| formula | theory | remark | calculated minimum vertical band gap [eV] | observed |
|---|---|---|---|---|
| zinc-blende InSb | r2SCAN | doubtful: the gap is so narrow that the bands may be crossed or inverted | 0.021 | band gap 0.17 eV (zincblende, 300 K) |